Calculated properties

Rb3Eu(BO3)2 [No. 58] was studied in HSE, where its calculated bandgap energy equals 2.5 eV. GdYCF2 [No. 156] was studied in HSE, where its calculated bandgap energy equals 1.9 eV. samarium triformate (Sm(HCO2)3) [No. 160] was studied in HSE (remark: 4f levels left out), where its calculated bandgap energy equals 6.0 eV. Within r2SCAN+rVV10, C7H7N3O [No. 14] is found to have a calculated bandgap energy of 3.4 eV. In2CrF5 [No. 2] was studied in HSE, where its calculated bandgap energy equals 1.6 eV. PdVF6 [No. 2] was studied in HSE, where its calculated bandgap energy equals 3.1 eV. Within r2SCAN+rVV10, ordered Ba0.75Ca0.25Te [No. 13] is found to have a calculated bandgap energy of 1.9 eV. Within HSE, AgCuHgSnS4 [No. 82] is found to have a calculated bandgap energy of 0.7 eV. Pb2HoAl3O8 [Pn-3m] was studied in HSE (remark: 4f levels left out), where its calculated bandgap energy equals 4.1 eV. Na2CeInS4 [No. 10] was studied in HSE, where its calculated bandgap energy equals 1.7 eV. Cs2Rb2ZnP2 [No. 166] was studied in HSE, where its calculated bandgap energy equals 1.5 eV. PbCu2(TeO3)2Cl2 [No. 4] was studied in HSE, where its calculated bandgap energy equals 3.3 eV.